Computed values

r2SCAN+rVV10 predicts that GaSiTe3 (space group C2/m) has a nearest neighbours (Ga–Ga) of 2.46 Å and a nearest neighbours (Si–Te) of 2.52 Å. r2SCAN+rVV10 gives orthorhombic Pb$_2$HgCl$_6$ (space group No. 58) a volume of 30 Å³/atom. r2SCAN+rVV10 gives monoclinic Ba$_6$N$_3$Te (space group No. 11) a formation energy of -0.9 eV/atom. r2SCAN gives monoclinic Zr$_2$MnSi$_2$ (space group No. 12) a plasma frequency of 1.89 eV, a rms Fermi velocity of 2.46 ×10⁵ m/s, a resistivity times mean free path of 37.0 ×10⁻¹⁶ Ω m², a lowest plasma frequency of 1.43 eV, a highest plasma frequency of 2.20 eV and a resistivity times mean free path along best axis of 29.5 ×10⁻¹⁶ Ω m². r2SCAN predicts that tetragonal YPt$_7$P$_2$ (space group No. 139) has a unscreened plasma energy of free electrons of 4.19 eV, a lowest plasmon of 16.96 eV, a sunlight absorbed by an opaque piece of 45 %, a daylight through a 10 nm film of 21 %, a width of hyperbolic range of 0.00 eV and a mean interband ε2 from 800 to 2500 nm of 24. r2SCAN+U gives trigonal LiInMo$_3$O$_8$ (space group No. 156) a nearest neighbours (Li–O) of 1.81 Å, a nearest neighbours (Mo–O) of 1.97 Å and a nearest neighbours (In–O) of 2.15 Å. r2SCAN+U+rVV10 gives rhombohedral Na$_2$MnCl$_6$ (space group No. 148) a magnetisation of 0.17 T. r2SCAN gives orthorhombic Lu$_2$S$_3$ (space group No. 62) an electrons per atom (filled shells, Lu 5d) of 1.9, an electrons per atom (filled shells, Lu 4f) of 14, a band centre from the valence band top (filled shells, Lu 4f) of -4.30 eV, an electrons per atom (filled shells, S 3p) of 4.7 and a band centre from the valence band top (filled shells, S 3p) of -2.54 eV. r2SCAN+rVV10 predicts that tetragonal CaZrSb (space group No. 129) has a quadrupole coupling size (Zr) of 13.1 MHz, a highest NQR line (Zr) of 3.92 MHz, a field gradient Vzz (Sb) of 0.79 ×10²¹ V/m², a field gradient's asymmetry (Sb) of 0.00, a quadrupole coupling size (Sb) of 10.4 MHz and a highest NQR line (Sb) of 3.13 MHz. r2SCAN predicts that orthorhombic BaGaF$_5$ (space group No. 19) has a mean Bader basin volume (Ba) of 23.1 Å³, a mean Bader basin volume (Ga) of 6.4 Å³ and a mean Bader basin volume (F) of 13.6 Å³. r2SCAN predicts that Ti3Zn2Al2 (space group Cmmm) has a shear modulus of 79.7 GPa, a Young's modulus of 195 GPa, a Poisson ratio of 0.23, a density of 5.01 g/cm³, a hydrostatic bulk modulus of 118 GPa and a universal anisotropy index of 0.32. r2SCAN predicts that HfTi2TaN4 (space group P2/m) has a resistivity times mean free path along worst axis of 7.35 ×10⁻¹⁶ Ω m². r2SCAN shifted to the HSE06 gap gives TaNbFe2Sb2 (space group Pm) a refractive index at long wavelengths of 4.28, an electronic permittivity of 18.3, a refractive index at 589 nm of 5.58, a birefringence at long wavelengths of 0.002, a birefringence at 589 nm of 0.007 and an onset of direct absorption at 1 per μm of 2.09 eV. r2SCAN+rVV10 predicts that Ba2Ag2NpS5 (space group C2/m) has an other spins edge below the valence band top of 0.10 eV and an other spins edge above the conduction band bottom of 0.76 eV. r2SCAN gives trigonal Ba$_3$LaTi$_2$O$_9$ (space group No. 164) a states at the Fermi level per eV per atom of its element (Ba 5d) of 0.037, a states at the Fermi level per eV per atom of its element (La 5d) of 0.013, a states at the Fermi level per eV per atom of its element (La 4f) of 0.009, a states at the Fermi level per eV per atom of its element (Ti 3d) of 0.007 and a states at the Fermi level per eV per atom of its element (O 2p) of 0.55. r2SCAN gives MgNiPtAl (space group F-43m) a states at Fermi level with spin-orbit coupling of 0.47 per eV per atom and a cohesive energy with spin-orbit coupling of 4.46 eV/atom.